When Rb5GdO4 (space group Pmmn) is calculated with r2SCAN+rVV10 shifted to the HSE06 gap, the na(589 nm) is 1.76, the b-axis refractive index at 589 nm is 1.76 and the refractive index nc at 589 nm is 1.73.
We ran r2SCAN shifted to the HSE06 gap on Na4Y3NpS8 (space group R-3m) and found that its refractive index for 589 nm light polarised normal to the c axis is 2.66 and its refractive index nc at 589 nm is 2.20.
We ran r2SCAN shifted to the HSE06 gap on K(H2SO4)(HSO4) (space group P2_1/c) and found that its refractive index n for 589 nm light polarised at 8° to the c axis is 1.49, its b-axis refractive index at 589 nm is 1.52 and its refractive index (589 nm, nearly ⊥ bc plane) is 1.54.
We ran r2SCAN+rVV10 shifted to the HSE06 gap on C36H34N2 (space group P-1) and found that its refractive index n at 62° from [100] (λ = 589 nm) is 1.66, its index of refraction at 28° to the b-axis for a wavelength of 589 nm is 1.98 and its refractive index n for 589 nm light polarised at 34° to the c axis is 2.36.
We ran r2SCAN shifted to the HSE06 gap on SrPbMo2O8 (space group I-4m2) and found that its refractive index for 589 nm light polarised normal to the c axis is 2.00 and its refractive index nc at 589 nm is 2.14.
When PbHgNpCl6 (space group P-31c) is calculated with r2SCAN+rVV10 shifted to the HSE06 gap, the refractive index for 589 nm light polarised normal to the c axis is 1.88 and the refractive index nc at 589 nm is 1.81.
We ran r2SCAN+rVV10 shifted to the HSE06 gap on C4H18Cl3GdN6O8 (space group C2/c) and found that its b-axis refractive index at 589 nm is 1.57, its refractive index n for 589 nm light polarised at 4° to the c axis is 1.64 and its refractive index (589 nm, nearly ⊥ bc plane) is 1.68.
When Fr2LiCr3F12 (space group R-3m) is calculated with r2SCAN+U shifted to the HSE06 gap, the refractive index for 589 nm light polarised normal to the c axis is 1.55 and the refractive index nc at 589 nm is 1.59.